Calculated properties

## ScGe2 (Fddd)
DFT-r2SCAN results
V/N: 18.3 Å³ per atom

## tetragonal ZnGa₂GeP₄ (I-42m, #121)
DFT-r2SCAN results
V/N: 20.1 Å³ per atom